Simulation summary

Within r²SCAN, an In atom (bonded to 6 O; to 5 O without the defect; 3.24 Å from the defect) at interstitial H (charge -1; as H on metal; nearest metals Ga at 1.7 Å, Zn at 1.8 Å, Ga at 2.5 Å, In at 2.9 Å and In at 3.2 Å) in a-InGaZnO₄ cooled at a rate of 3 × 10¹² K/s (remark: not checked against measurements; a learned potential made the glass; usually not the lowest form at this charge; without the cell's charged background, about 0.2 eV higher per unit of positive charge; with the core hole its sign may differ) is found to have an initial-state indium 1s core-electron binding energy minus its mean value in the film without defects of -0.17 eV and an In 1s binding energy shift in the initial-state approximation, relative to the same atom without the defect of 0.09 eV.